formula, space group, system, functional, remark, result
HfS₄V, "P3̄m1, No. 164", "point defect Hf_{V}[0], 36-atom cell", DFT-LDA, -, spin polarisation near the Fermi level 71.91 %
Ag₄CoSc₅, "P4/mmm, No. 123", "(110) facet, 6.9 Å film", r²SCAN, doubtful, spin polarisation near the Fermi level 17.52 %
Ti2CrIr, P4/mmm, "Mn substituting for Cr, 12.5% Mn", GGA-PBEsol, "doubtful: the cells may be in different spin or electronic states, so their differences needn't come from the stated change", spin polarisation near the Fermi level -5.36 %; net spin moment of the cell 0.937 μB
CoGaSc₂, "Fm3̄m, No. 225", -, r²SCAN, not the ground state, spin polarisation near the Fermi level 4.23 %; largest spin moment on one atom 1.705 μB
B₆ScV₂, "P6/mmm, No. 191", "point defect Mn_{V}, 1 in 12", r2SCAN+rVV10, doubtful, spin polarisation near the Fermi level 2.73 %; net spin moment of the cell 4.611 μB; largest spin moment on one atom 3.244 μB
Al₈FeRh₂, "Immm, No. 71", "(001) facet, 10.7 Å film", r²SCAN, not the ground state, spin polarisation near the Fermi level -3.83 %; largest spin moment on one atom 1.714 μB
Ru₅Si₃, "Pbam, No. 55", "point defect Fe_{Ru} (next to 7 Ru and 6 Si), 1 in 20", AM05, -, spin polarisation near the Fermi level -7.74 %; net spin moment of the cell 2.905 μB; largest spin moment on one atom 2.301 μB
GaMgO₄V, "Imma, No. 74", "point defect Mn_{V}, 1 in 4", r²SCAN, -, spin polarisation near the Fermi level 99.99 %; net spin moment of the cell 10 μB; largest spin moment on one atom 3.643 μB